DFT results

Formula & Space group & Case & Method & Remark & Result \\
\hline
Fe3Co2 & Fmmm & +0.75% biaxial strain in the (001) plane & DFT-LDA & - & N(E) within ~0.2 eV of EF 1.315 states/eV per atom; spin polarization ratio near the Fermi energy -34.07 %; max. atomic spin moment ms 2.383 μB \\
SiC & Imm2 & - & AM05 & - & N(E) within ~0.2 eV of EF 0.126 states/eV per atom \\
SbTaBi2Cl2 & P-6m2 & - & PBE+D3(BJ) & - & N(E) within ~0.2 eV of EF 0.447 states/eV per atom \\
NaGaSe2 & P-6m2 & on the lattice of InGaSe2 & LAK & - & N(E) within ~0.2 eV of EF 0.587 states/eV per atom \\
RbScCuN2 & P-4m2 & shear strain of +5.4% between the [100] and [001] directions & GGA-PBE & - & N(E) within ~0.2 eV of EF 0.525 states/eV per atom; spin polarization ratio near the Fermi energy 22.68 %; max. atomic spin moment ms 0.221 μB; strain energy Es 0.335 meV per atom; shear component of the stress tensor 0.103 GPa \\
rocksalt ZrN & - & uniaxially strained by +3% along [111] & GGA-PBEsol & - & N(E) within ~0.2 eV of EF 0.327 states/eV per atom; mean Fermi velocity ⟨vF⟩ 9.968 10⁵ m/s; strain energy Es 10.73 meV per atom; uniaxial tensile stress (negative in compression) 9.695 GPa \\
MoReSe4 & Cm & - & DFT-LDA & - & N(E) within ~0.2 eV of EF 0.411 states/eV per atom \\
B2NSb & C2/m & - & vdW-DF-cx & doubtful & N(E) within ~0.2 eV of EF 0.086 states/eV per atom \\